r²SCAN+rVV10 shifted to the HSE06 gap gives C12H10O4PbS2 in C2/c a calculated onset above band gap of 0.03 eV, an onset of direct absorption at 10 per μm of 2.61 eV, a direct absorption at 589 nm of 0.00 per μm and an efficiency of an ideal solar cell 0.5 μm thick by direct absorption of 11.7 %. r²SCAN shifted to the HSE06 gap gives Ca5Ge2P6 in Pbam a calculated onset above band gap of 0.37 eV, an onset of direct absorption at 10 per μm of 2.18 eV, a direct absorption at 589 nm of 8.6 per μm and an efficiency of an ideal solar cell 0.5 μm thick by direct absorption of 10.5 %. r²SCAN shifted to the HSE06 gap gives Bi11O16(PO4) in P1 a calculated onset above band gap of 0.08 eV, an onset of direct absorption at 10 per μm of 4.27 eV, a direct absorption at 589 nm of 0.00 per μm and an efficiency of an ideal solar cell 0.5 μm thick by direct absorption of 14.7 %. r²SCAN+rVV10 shifted to the HSE06 gap gives Rb2GaAs2 in P21/c a calculated onset above band gap of 0.14 eV, an onset of direct absorption at 10 per μm of 2.17 eV, a direct absorption at 589 nm of 5.5 per μm and an efficiency of an ideal solar cell 0.5 μm thick by direct absorption of 24.6 %. r²SCAN+U shifted to the HSE06 gap gives CaMnSnO4 in Imma a calculated onset above band gap of 2.44 eV, an onset of direct absorption at 10 per μm of 5.19 eV, a direct absorption at 589 nm of 0.028 per μm and an efficiency of an ideal solar cell 0.5 μm thick by direct absorption of 3.0 %. r²SCAN shifted to the HSE06 gap gives Sn2GeSi in I-42d a calculated onset above band gap of 0.12 eV, an onset of direct absorption at 10 per μm of 1.74 eV, a direct absorption at 589 nm of 44 per μm and an efficiency of an ideal solar cell 0.5 μm thick by direct absorption of 16.7 %. r²SCAN shifted to the HSE06 gap predicts that KRuAsO6 in P312 has a calculated onset above band gap of 0.01 eV, an onset of direct absorption at 10 per μm of 1.70 eV, a direct absorption at 589 nm of 23 per μm and an efficiency of an ideal solar cell 0.5 μm thick by direct absorption of 26.0 %. r²SCAN+U+rVV10 shifted to the HSE06 gap gives Ti2IBrCl2 in Pmn2_1 a calculated onset above band gap of 0.12 eV, an onset of direct absorption at 10 per μm of 4.95 eV, a direct absorption at 589 nm of 0.00 per μm and an efficiency of an ideal solar cell 0.5 μm thick by direct absorption of 7.2 %. r²SCAN shifted to the HSE06 gap gives BaAgCrSe3 in P2_1/m a calculated onset above band gap of 0.24 eV, an onset of direct absorption at 10 per μm of 2.08 eV, a direct absorption at 589 nm of 12 per μm and an efficiency of an ideal solar cell 0.5 μm thick by direct absorption of 25.8 %. r²SCAN+U shifted to the HSE06 gap predicts that Y2NiRuO6 in P2_1/c has a calculated onset above band gap of 0.11 eV, an onset of direct absorption at 10 per μm of 2.06 eV, a direct absorption at 589 nm of 14 per μm and an efficiency of an ideal solar cell 0.5 μm thick by direct absorption of 16.4 %. r²SCAN shifted to the HSE06 gap predicts that SrIr2As2 in P3_221 has a calculated onset above band gap of 0.04 eV, an onset of direct absorption at 10 per μm of 0.64 eV, a direct absorption at 589 nm of 63 per μm and an efficiency of an ideal solar cell 0.5 μm thick by direct absorption of 13.3 %. r²SCAN shifted to the HSE06 gap gives BaNi2S4 in P2_1/m a calculated onset above band gap of 0.19 eV, an onset of direct absorption at 10 per μm of 2.32 eV, a direct absorption at 589 nm of 0.00 per μm and an efficiency of an ideal solar cell 0.5 μm thick by direct absorption of 17.3 %. r²SCAN+rVV10 shifted to the HSE06 gap gives Cs2RbSb2Br9 in P-3m1 a calculated onset above band gap of 0.04 eV, an onset of direct absorption at 10 per μm of 2.72 eV, a direct absorption at 589 nm of 0.00 per μm and an efficiency of an ideal solar cell 0.5 μm thick by direct absorption of 13.5 %. r²SCAN+U shifted to the HSE06 gap predicts that Fe2Ti3Sb(PO4)6 in P1 has a calculated onset above band gap of 0.11 eV, an onset of direct absorption at 10 per μm of 2.24 eV, a direct absorption at 589 nm of 0.00 per μm and an efficiency of an ideal solar cell 0.5 μm thick by direct absorption of 11.3 %. r²SCAN+rVV10 shifted to the HSE06 gap gives Ba(NH3)2Se2 in P-1 a calculated onset above band gap of 0.36 eV, an onset of direct absorption at 10 per μm of 4.99 eV, a direct absorption at 589 nm of 0.00 per μm and an efficiency of an ideal solar cell 0.5 μm thick by direct absorption of 5.6 %. r²SCAN shifted to the HSE06 gap gives Li3US4 in I4/mmm a calculated onset above band gap of 0.38 eV, an onset of direct absorption at 10 per μm of 2.89 eV, a direct absorption at 589 nm of 0.00 per μm and an efficiency of an ideal solar cell 0.5 μm thick by direct absorption of 10.7 %. r²SCAN+rVV10 shifted to the HSE06 gap predicts that InGaSeS in P-3m1 has a calculated onset above band gap of 0.15 eV, an onset of direct absorption at 10 per μm of 3.28 eV, a direct absorption at 589 nm of 1.6 per μm and an efficiency of an ideal solar cell 0.5 μm thick by direct absorption of 22.1 %. r²SCAN+rVV10 shifted to the HSE06 gap predicts that Sr4SbPBr2 in P2/m has a calculated onset above band gap of 0.09 eV, an onset of direct absorption at 10 per μm of 2.45 eV, a direct absorption at 589 nm of 3.4 per μm and an efficiency of an ideal solar cell 0.5 μm thick by direct absorption of 26.4 %. r²SCAN shifted to the HSE06 gap gives Fr2KGa9 in I-4m2 a calculated onset above band gap of 0.20 eV, an onset of direct absorption at 10 per μm of 0.93 eV, a direct absorption at 589 nm of 63 per μm and an efficiency of an ideal solar cell 0.5 μm thick by direct absorption of 13.6 %. r²SCAN+rVV10 shifted to the HSE06 gap gives Sc(SH)S in Cmc2_1 a calculated onset above band gap of 0.76 eV, an onset of direct absorption at 10 per μm of 3.39 eV, a direct absorption at 589 nm of 0.00 per μm and an efficiency of an ideal solar cell 0.5 μm thick by direct absorption of 3.3 %. r²SCAN shifted to the HSE06 gap predicts that Au2Ga2Se3S in C2 has a calculated onset above band gap of 0.18 eV, an onset of direct absorption at 10 per μm of 2.92 eV, a direct absorption at 589 nm of 0.00 per μm and an efficiency of an ideal solar cell 0.5 μm thick by direct absorption of 12.5 %. r²SCAN shifted to the HSE06 gap predicts that V4Co5Sb5 in I-4 has a calculated onset above band gap of 0.38 eV, an onset of direct absorption at 10 per μm of 1.82 eV, a direct absorption at 589 nm of 50 per μm and an efficiency of an ideal solar cell 0.5 μm thick by direct absorption of 20.6 %. r²SCAN+rVV10 shifted to the HSE06 gap predicts that C12H15ClN4O3 in P-1 has a calculated onset above band gap of 0.00 eV, an onset of direct absorption at 10 per μm of 2.66 eV, a direct absorption at 589 nm of 0.00 per μm and an efficiency of an ideal solar cell 0.5 μm thick by direct absorption of 8.6 %. r²SCAN+rVV10 shifted to the HSE06 gap predicts that K2Li2PaSe4 in C2/m has a calculated onset above band gap of 0.40 eV, an onset of direct absorption at 10 per μm of 4.39 eV, a direct absorption at 589 nm of 0.00 per μm and an efficiency of an ideal solar cell 0.5 μm thick by direct absorption of 6.2 %. r²SCAN+rVV10 shifted to the HSE06 gap gives K2OsI2Cl4 in C2/m a calculated onset above band gap of 0.21 eV, an onset of direct absorption at 10 per μm of 1.53 eV, a direct absorption at 589 nm of 3.6 per μm and an efficiency of an ideal solar cell 0.5 μm thick by direct absorption of 22.1 %. r²SCAN+rVV10 shifted to the HSE06 gap gives C15H15F2N3O4S in P-1 a calculated onset above band gap of 0.03 eV, an onset of direct absorption at 10 per μm of 2.95 eV, a direct absorption at 589 nm of 0.00 per μm and an efficiency of an ideal solar cell 0.5 μm thick by direct absorption of 4.7 %. r²SCAN+rVV10 shifted to the HSE06 gap predicts that AgNbCl6 in C2/m has a calculated onset above band gap of 0.35 eV, an onset of direct absorption at 10 per μm of 2.77 eV, a direct absorption at 589 nm of 0.00 per μm and an efficiency of an ideal solar cell 0.5 μm thick by direct absorption of 10.9 %. r²SCAN shifted to the HSE06 gap predicts that Ca2BiTaO6 in P2_1/m has a calculated onset above band gap of 0.16 eV, an onset of direct absorption at 10 per μm of 3.75 eV, a direct absorption at 589 nm of 0.00 per μm and an efficiency of an ideal solar cell 0.5 μm thick by direct absorption of 5.7 %. r²SCAN+rVV10 shifted to the HSE06 gap predicts that Rb2Cd5As4 in Cmcm has a calculated onset above band gap of 0.11 eV, an onset of direct absorption at 10 per μm of 1.59 eV, a direct absorption at 589 nm of 30 per μm and an efficiency of an ideal solar cell 0.5 μm thick by direct absorption of 9.3 %. r²SCAN shifted to the HSE06 gap + spin-orbit coupling gives Ca2BiF in P2_1/c a calculated onset above band gap of 0.20 eV, an onset of direct absorption at 10 per μm of 1.94 eV, a direct absorption at 589 nm of 19 per μm and an efficiency of an ideal solar cell 0.5 μm thick by direct absorption of 28.4 %. r²SCAN+rVV10 shifted to the HSE06 gap gives Rb3Nd2TbTe6 in C2/m (remark: 4f levels left out) a calculated onset above band gap of 0.79 eV, an onset of direct absorption at 10 per μm of 2.81 eV, a direct absorption at 589 nm of 0.00 per μm and an efficiency of an ideal solar cell 0.5 μm thick by direct absorption of 6.0 %. r²SCAN shifted to the HSE06 gap gives Ag2CdZn3Ga2S8 in P1 a calculated onset above band gap of 0.07 eV, an onset of direct absorption at 10 per μm of 4.11 eV, a direct absorption at 589 nm of 0.00 per μm and an efficiency of an ideal solar cell 0.5 μm thick by direct absorption of 8.1 %.